Simulation summary

r2SCAN+rVV10 predicts that wurtzite Zn₀.₆₇Mg₀.₃₃O:Sc with 12.5% cation-site substitution and 6.25% of cation sites vacant for charge compensation (no applied stress, one SQS realization with cell contents Zn₂₃Mg₁₆Sc₆O₄₈) has an average AIM (Bader) charge of Zn of 1.28 e, an average AIM (Bader) charge of Mg of 1.74 e, an average AIM (Bader) charge of Sc of 2.04 e and an average AIM (Bader) charge of O of -1.45 e.
r2SCAN+rVV10 predicts that rock salt ZnO with Se on 2.08% of the anion sites (Zn₄₈O₄₇Se cell at its equilibrium lattice parameters) has an average AIM (Bader) charge of Zn of 1.32 e, an average AIM (Bader) charge of O of -1.33 e and an average AIM (Bader) charge of Se of -0.85 e.
r2SCAN+rVV10 predicts that wurtzite Zn0.67Mg0.33O with Na on 8.33% of the cation sites and compensating vacancies on 4.17% of the O sites (stress-free, one quasi-random Zn28Mg16Na4O46 cell) has an average AIM (Bader) charge of Zn of 1.26 e, an average AIM (Bader) charge of Mg of 1.73 e, an average AIM (Bader) charge of Na of 0.85 e and an average AIM (Bader) charge of O of -1.45 e.
r2SCAN+rVV10 gives rock salt ZnS with Cd on 41.7% of the cation sites (stress-free, one quasi-random Zn28Cd20S48 cell) an average AIM (Bader) charge of Zn of 1.00 e, an average AIM (Bader) charge of Cd of 1.00 e and an average AIM (Bader) charge of S of -1.00 e.
r2SCAN+rVV10 predicts that tin-doped, cation-deficient ZnO, hexagonal BN-like polymorph with planarity enforced, 2.08% dopant and 2.08% compensating vacancies on cation sites (no applied stress, one SQS realization with cell contents Zn₄₆SnO₄₈) has an average AIM (Bader) charge of Zn of 1.31 e, an average AIM (Bader) charge of Sn of 2.47 e and an average AIM (Bader) charge of O of -1.31 e.